First-principles data

formula; symmetry; case; method; result
RhAc; No. 194; -; r2SCAN; magnetic moment 0.00 μB/atom
praseodymium titanate; No. 227; -; HSE06; "density 5.87 g/cm³; energy above competing phases 55 meV/atom"
Ce4PdO9; Fmmm; -; HSE06; calculated band gap 2.33 eV
(101) Pa2BaP4 surface; No. 122; -; PBEsol; surface energy 1.12 J/m2
Li4SrO; P4/nmm; (110) surface; r2SCAN; surface energy 0.50 J/m2
BaSiN2; No. 64; point defect B(Si); the study of a defect (r²SCAN, against HSE06's band edges); dopant's formation energy in mid-gap 1.56 eV
Zr2Co2Ga3Al7; Pma2; (001) surface, no spin; r2SCAN; surface energy 1.38 J/m2
(10-10) 2H-copper(I) aluminate surface; No. 194; -; r2SCAN; ionization potential 4.81 eV
(001) In2Cd2Te5 surface; No. 5; -; the study of adsorption in HSE06 (starting from r²SCAN+rVV10's structures); "adsorption energy of O by HSE06 2.19 eV; adsorption energy of S by HSE06 0.59 eV; adsorption energy of O less that of S by HSE06 1.59 eV"
CsSe4S5; No. 2; -; r²SCAN+rVV10; magnetic moment 0.00 μB/atom
(111) Ta3TiSi2 surface; No. 65; -; PBEsol; surface energy 2.70 J/m2
Mn3WB4; No. 6; -; r2SCAN; "density 8.98 g/cm³; energy above competing phases 16 meV/atom; cohesive energy 5.74 eV/atom; states at Fermi level 0.23 per eV per atom"
AlReTi2; No. 51; -; r2SCAN; volume 15.5 Å³/atom
Sn2Nb2O7; Cc; -; r²SCAN+rVV10; calculated least direct gap 1.21 eV
SnHgCu2Se3S; No. 8; -; r²SCAN+rVV10; "density 6.34 g/cm³; energy above competing phases 17 meV/atom; cohesive energy 3.29 eV/atom; states at Fermi level 0.01 per eV per atom"
Bi2Pt2O7; Fd-3m; -; HSE06; calculated least direct gap 2.24 eV